Simulation summary

formula & symmetry & system & functional & remark & result \\
\hline
amorphous InGaZnO4 with 6.9 OH per nm² & - & reaction HfCl4 → HfCl3* + Cl* at a full inhibitor layer of (dimethylamino)trimethylsilane (bound by SiMe3(NMe2) + H* → SiC3H9* + C2H7N; 3.4 per nm²), less one molecule per cell,, 1.16 nm² cell & r²SCAN+rVV10 & not checked against measurements; one patch of a glass that a learned potential made; the slab has a lower form & ΔE, separated reactants → adsorbed products -1.99 eV \\
α-cristobalite SiO2(101) with 4.9 single silanols per nm² & - & reaction O-Si(SiCl3)Cl2* + H2O → O-Si(SiCl3)Cl(OH)* + HCl (co-reactant's ligand exchange; following O-H* + Si2Cl6 → O-Si(SiCl3)Cl2* + HCl; the grafted Si is bonded to one O of the surface; SiCl3 = trichlorosilyl), 1.63 nm² cell & ωB97M-V//r²SCAN+rVV10 with a CCSD(T) cluster correction & not checked against measurements & E_ads of the unreacted molecule (negative = bound) -0.59 eV; reaction energy from separated reactants to separated products -0.27 eV; energy of the adsorbed products relative to the separated reactants, before desorption -0.64 eV; E_des of the gaseous product 0.37 eV \\
ruthenium metal & P6_3/mmc, hexagonal & step edge parallel to [-12-10] between (10-10) terraces, vicinal surface: (30-31), unreconstructed, step height: one layer, terrace width: 12.7 Å, terrace termination: short d12, edge termination: lowest PBEsol energy, min. CN: 8 (Ru) & LDA on rescaled PBEsol geometries & such dipoles came out smaller than the few measured ones & step-induced dipole moment μ per edge repeat (μ > 0 lowers the work function) -0.030 D \\
monoclinic HfO2 & P21/c & vacancy of O, on the O site with 3 Hf neighbours at a mean 2.08 Å, net spin 1 μB at charge +1 and 0 μB at charge 0, in a metastable form at charge 0 & HISS & this method missed its lab check & trap level Et − Ev (+1/0) 4.76 eV; trap depth Ec − Et (+1/0) 1.82 eV \\
H-covered Si(110) with one adatom bound to each topmost Si & - & etch step (*Si)(*SiH)2Si(OH) + H2O(g) → (*SiH)2Si(OH)2 + *SiH (H2O breaking the Si-Si back bond), cell area 1.25 nm² & rev-vdW-DF2//r²SCAN+rVV10 & r2SCAN+rVV10 missed its lab check on barriers & Ea (from the adsorbed state) 1.44 eV; barrier height relative to the separated reactants 1.06 eV; reverse barrier 1.51 eV \\
ruthenium aluminide & Pm-3m, cubic & interstitial C (C(i)) & DFT-r2SCAN & - & relaxation volume V_rel calculated with a supercell of 216 lattice sites 8.8 Å^3; nearest defect atom–Al distance 1.93 Å; net atomic charge of the C defect atom from Bader analysis -1.61 e \\
bare copper(111) & - & reaction SiMe2(nBu)(NMe2) → SiMe2(nBu)* + NMe2* (SiMe2(nBu)(NMe2) = butyl(dimethylamino)dimethylsilane), surface cell area 1.48 nm² & r²SCAN+rVV10 & this method missed its lab check on barriers & activation barrier relative to the adsorbed state 1.90 eV; TS energy relative to separated reactants 0.59 eV \\
bare molybdenum(110) & - & reaction [C5H7O2]* + MoCl5 → Cl* + [C5H7O2]MoCl4* at a full inhibitor layer of acetylacetone (enol) (bound by Hacac → C5H7O2* + ½ H2; 3.3 per nm²), A = 1.54 nm², P = 10 Pa & transition-state theory on optB88-vdW//r²SCAN+rVV10 & not checked against measurements; each molecule is taken to wait as the bound ion; from a constrained structure, not a true saddle; the adsorbed precursor is ionized, so this holds only at about one per cell; the product can fall back, so it assumes a further step that takes 1 s; with estimated vibrations & log10 of the net rate per site in s⁻¹ at 250 °C, ignoring competing reactions -2.8; log10 of the net rate per site in s⁻¹ at 400 °C, ignoring competing reactions -3.6; log10 of the net rate per site in s⁻¹ at 550 °C, ignoring competing reactions -5.5 \\